First-principles data

* silver antimony selenide (#166): r2SCAN (remark: doubtful: it includes the strain energy of another functional's geometry) formation energy per atom -0.20 eV atom⁻¹; vs experiment: AgSbSe2 (Fm-3m): formation enthalpy = -91 kJ/mol (298 K, EMF)
* MnPt2Fe (#47): PBE (remark: not the ground state; doubtful: it includes the strain energy of another functional's geometry) formation energy per atom -0.25 eV atom⁻¹
* NiCo4Si10 (#12): r2SCAN formation energy per atom -0.42 eV atom⁻¹
* aluminum tantalate (#65): WC (remark: doubtful: it includes the strain energy of another functional's geometry) formation energy per atom -2.93 eV atom⁻¹
* Be3Cd2Zn2Se7 (R3m): PBEsol formation energy per atom -0.61 eV atom⁻¹
* PtSi3P2 (P1): BLYP (remark: doubtful: it includes the strain energy of another functional's geometry) formation energy per atom -0.32 eV atom⁻¹
* AuWK2F6 (#225): SCAN (remark: doubtful: it includes the strain energy of another functional's geometry) formation energy per atom -2.08 eV atom⁻¹
* SnZn2SiN4 (#7): MACE-MPA-0 (machine-learned potential) formation energy per atom -0.37 eV atom⁻¹
* NbTa2N3 (#174): PET-OMat-S (machine-learned potential) formation energy per atom -1.14 eV atom⁻¹
* ordered GeS0.125Te0.875 (#47): optB88-vdW formation energy per atom -0.14 eV atom⁻¹
* TiMoRu3Co3 (P4mm): rSCAN (remark: doubtful: it includes the strain energy of another functional's geometry) formation energy per atom -0.04 eV atom⁻¹
* YPt2Pb2 (I4/mmm): PBE formation energy per atom -0.23 eV atom⁻¹